DFT results

Q: What does rev-vdW-DF2//r2SCAN+rVV10 give for the removal of one surface atom as GeF(g) on partially F-substituted Ge(111):H (one H per top Ge atom, 7.2 H nm⁻² exchanged for F) (1.25 nm² slab cell) (remark: not checked against measurements; an upper bound)?
A: The removal energy of the most easily removed site found, with surface species providing any ligands is 3.28 eV.

Task: estimate the HSE06//r2SCAN+rVV10 result for the removal of one surface atom as NH3(g) on H-covered GaN(10-10) at a coverage of 18.3 H atoms/nm², starting from the clean surface (0.99 nm² slab cell) (remark: not checked against measurements; a rebuilt layer, which a real surface needn't reach; an upper bound).
Answer: removal energy of the most easily removed site found, with surface species providing any ligands 2.26 eV

Q: What does RPBE//r2SCAN+rVV10 give for the removal of one surface atom as SiCl4(g) on clean 4H-SiC(11-20) after uptake of 14.9 HCl/nm² (1.07 nm² slab cell) (remark: not checked against measurements; a rebuilt layer, which a real surface needn't reach; an upper bound)?
A: The removal energy of the most easily removed site found, with surface species providing any ligands is 2.21 eV.

Q: What does HSE06//r2SCAN+rVV10 give for the removal of one surface atom as SiH(g) on pristine p(2×2)-reconstructed Si0.5Ge0.5(100) slab with tilted dimers after H adsorption at 6.5 per nm² (1.23 nm² slab cell) (remark: not checked against measurements; an upper bound; one random arrangement of the alloy)?
A: The removal energy of the most easily removed site found, with surface species providing any ligands is 6.19 eV.

Q: What does rev-vdW-DF2//r2SCAN+rVV10 give for the removal of one surface atom as H2O(g) on hydroxylated α-Al2O3(1-102), with 4.1 terminal OH and 4.1 bridging OH per nm², after adsorbing 6.6 HF per nm² (1.22 nm² cell) (remark: not checked against measurements; a rebuilt layer, which a real surface needn't reach; an upper bound; the starting surface has a lower form)?
A: The removal energy of the most easily removed site found, with surface species providing any ligands is 0.71 eV.